dielectric-dependent PBE0 predicts that an a-Ti0.6Zr0.4O1.22N0.52 gate dielectric on 4H-SiC (remark: a learned potential made the glass) has a computed insulator gap of 3.256 eV. dielectric-dependent PBE0 gives an a-ZrO2 gate dielectric on gallium antimonide (remark: a learned potential made the glass; this method failed its lab check) a computed insulator gap of 5.448 eV. dielectric-dependent PBE0 predicts that an a-Ta0.8Ti0.2O2.4 gate dielectric on gallium nitride (remark: a learned potential made the glass) has a computed insulator gap of 5.442 eV. dielectric-dependent PBE0 gives an a-Al0.9Ta0.1O1.6 gate dielectric on 1L molybdenum disulfide (remark: a learned potential made the glass; this method failed its lab check) a computed insulator gap of 7.155 eV. dielectric-dependent PBE0 predicts that an a-Ti0.7Ga0.3O1.35N0.34 gate dielectric on 4H-SiC (remark: a learned potential made the glass) has a computed insulator gap of 3.913 eV. dielectric-dependent PBE0 gives amorphous Zr0.7Mg0.3O1.7 on GaN (remark: a learned potential made the glass) a computed insulator gap of 5.718 eV. dielectric-dependent PBE0 predicts that an a-P0.7Mg0.3O2.05 gate dielectric on silicon (remark: a learned potential made the glass; this method failed its lab check) has a computed insulator gap of 9.377 eV. dielectric-dependent PBE0 gives amorphous Ba0.8Ta0.2O1.3 on GaN (remark: a learned potential made the glass) a computed insulator gap of 4.750 eV. dielectric-dependent PBE0 gives an a-MgO0.73N0.18 gate dielectric on silicon (remark: a learned potential made the glass; this method failed its lab check) a computed insulator gap of 3.818 eV. dielectric-dependent PBE0 gives an a-SiO1.71N0.19 gate dielectric on SiGe3 (remark: a learned potential made the glass; this method failed its lab check) a computed insulator gap of 8.546 eV. dielectric-dependent PBE0 gives an a-Si0.8Sr0.2O1.8 gate dielectric on gallium nitride (remark: a learned potential made the glass) a computed insulator gap of 8.194 eV. dielectric-dependent PBE0 predicts that an a-Hf2Ta2O9 gate dielectric on gallium nitride (remark: a learned potential made the glass) has a computed insulator gap of 5.876 eV. dielectric-dependent PBE0 predicts that an a-Ta0.9Sr0.1O2.35 gate dielectric on 4H-SiC (remark: a learned potential made the glass) has a computed insulator gap of 5.734 eV. dielectric-dependent PBE0 gives amorphous Zr0.8Ta0.2O2.1 on Si3Ge (remark: a learned potential made the glass; this method failed its lab check) a computed insulator gap of 5.549 eV. dielectric-dependent PBE0 gives amorphous Al0.8Sc0.2O1.5 on GaAs (remark: a learned potential made the glass; this method failed its lab check) a computed insulator gap of 6.982 eV. dielectric-dependent PBE0 predicts that an a-La0.7Lu0.3O1.09N0.27 gate dielectric on 4H-SiC (remark: a learned potential made the glass) has a computed insulator gap of 3.499 eV. dielectric-dependent PBE0 predicts that an a-Ga0.8Sc0.2O1.09N0.27 gate dielectric on gallium nitride (remark: a learned potential made the glass) has a computed insulator gap of 4.091 eV. dielectric-dependent PBE0 predicts that amorphous Zr0.6Sc0.4O1.8 on 4H-SiC (remark: a learned potential made the glass) has a computed insulator gap of 5.693 eV. dielectric-dependent PBE0 predicts that amorphous Al2O3 on InP (remark: a learned potential made the glass; this method failed its lab check) has a computed insulator gap of 7.250 eV. dielectric-dependent PBE0 predicts that an a-Be0.5Zr0.5O1.09N0.27 gate dielectric on 1L tungsten disulfide (remark: a learned potential made the glass; this method failed its lab check) has a computed insulator gap of 4.616 eV. dielectric-dependent PBE0 predicts that an a-Y2O3 gate dielectric on germanium (remark: a learned potential made the glass; this method failed its lab check) has a computed insulator gap of 5.463 eV. dielectric-dependent PBE0 gives an a-Ti0.7Ba0.3O1.7 gate dielectric on 4H-SiC (remark: a learned potential made the glass) a computed insulator gap of 5.392 eV. dielectric-dependent PBE0 gives an a-Y0.8Ti0.2O1.6 gate dielectric on gallium nitride (remark: a learned potential made the glass) a computed insulator gap of 5.505 eV. dielectric-dependent PBE0 gives an a-Sc0.8Ba0.2O1.4 gate dielectric on gallium nitride (remark: a learned potential made the glass) a computed insulator gap of 5.605 eV. dielectric-dependent PBE0 gives amorphous Si0.6Be0.4O0.97N0.42 on 4H-SiC (remark: a learned potential made the glass) a computed insulator gap of 6.960 eV. dielectric-dependent PBE0 gives an a-Si0.6Zr0.4O1.22N0.52 gate dielectric on 4H-SiC (remark: a learned potential made the glass) a computed insulator gap of 5.307 eV. dielectric-dependent PBE0 predicts that an a-Ti0.8Ta0.2O2.1 gate dielectric on indium antimonide (remark: a learned potential made the glass; this method failed its lab check) has a computed insulator gap of 4.865 eV. dielectric-dependent PBE0 predicts that amorphous B0.9P0.1O1.6 on Ge7Sn (remark: a learned potential made the glass; this method failed its lab check) has a computed insulator gap of 10.512 eV. dielectric-dependent PBE0 gives an a-P0.7Ta0.3O2.5 gate dielectric on gallium nitride (remark: a learned potential made the glass) a computed insulator gap of 6.700 eV. dielectric-dependent PBE0 predicts that an a-Be0.9Mg0.1O gate dielectric on gallium nitride (remark: a learned potential made the glass) has a computed insulator gap of 7.919 eV. dielectric-dependent PBE0 gives an a-Ti0.9Nb0.1O2.05 gate dielectric on gallium nitride (remark: a learned potential made the glass) a computed insulator gap of 4.654 eV. dielectric-dependent PBE0 predicts that an a-Be0.7Sr0.3O gate dielectric on gallium nitride (remark: a learned potential made the glass) has a computed insulator gap of 6.576 eV.